First-principles data

compound  case  method  remark  defect level (+1/-1) above EV of 4H-SiC [eV]
regular C-C bond with added F near the interface of SiO2 on the polar faces of 4H-SiC (model 4)  1.1 Å into the 4H-SiC from interface 1, the Si face, (0001), of 4H-SiC against SiO2  TASK  one site in one model; the passivant doesn't stay bonded at the defect; the defect moves or rebonds away from this site; the same calculation in HSE06 missed its lab check  1.06